First-principles data

[HSE06 + one-dimensional multiphonon theory] wurtzite AlN in P63mc, Ca on Al's site next to a vacancy of Al, net spin 0 μB at charge 0 and 1 μB at charge -1 (remark: a lower electronic state was found; other routes probably dominate; such values missed their lab check badly, and real capture can be far faster): σ_p(T = 300 K) for direct multiphonon capture of a hole at a defect of charge -1 = 1.7e-18 cm², σ_p(T = 150 K) for direct multiphonon capture of a hole at a defect of charge -1 = 2.2e-18 cm², σ_p(T = 450 K) for direct multiphonon capture of a hole at a defect of charge -1 = 2e-18 cm², direct multiphonon hole capture coefficient at 300 K for the defect in charge state -1 = 1.6e-11 cm³/s, activation energy of the hole capture cross section near 300 K for charge state -1 = 0.00 eV
[r2SCAN + one-dimensional multiphonon theory with HSE06 coupling] wurtzite gallium mononitride in No. 186, Hᵢ–Fᵢ pair, spin magnetic moments of 1 and 0 μB in charge states +1 and 0, respectively, metastable in charge state 0 (remark: the same atoms are lower as another defect; one charge would lose its carrier to a band; other routes probably dominate; such values missed their lab check badly, and real capture can be far faster): direct MPE electron capture cross section at 300 K (initial charge +1) = 4.8e-17 cm²
[r2SCAN + one-dimensional multiphonon theory with HSE06 coupling] monoclinic HfO2 in P21/c, Ta on Hf's site next to interstitial H, net spin 0 μB at charge 0 and 1 μB at charge -1 (remark: from an extrapolated curve; such values missed their lab check badly, and real capture can be far faster): direct MPE electron capture cross section at 300 K (initial charge 0) = 4.4e-15 cm²